Simulation summary

We ran r²SCAN+U on monoclinic Mn3Cr5O16 [No. 8] and found that its E_form is -1.9 eV/atom.
When orthorhombic LaCu3Si [No. 63] is calculated with DFT (r2SCAN), the optical dielectric constant (real part, 633 nm) is -9.2 and the imaginary part of the relative permittivity at 633 nm is 12.
We ran hybrid DFT (HSE06) on orthorhombic BNH2Br2 [No. 36] and found that its calculated direct band gap is 6.08 eV and its calculated band gap including spin-orbit coupling is 6.05 eV.
When hexagonal BaGa3Cr9O19 [No. 186] is calculated with r²SCAN+U, the net magnetic moment μ is 0.0 μ_B/atom.